First-principles data

According to rev-vdW-DF2, adsorbed NH₃ on Al/Ru-terminated RuAl(110) has a minimum bond length from adsorbed-species nitrogen to surface ruthenium of 2.24 Å and a nitrogen–hydrogen bond length in the adsorbate of 1.02 Å.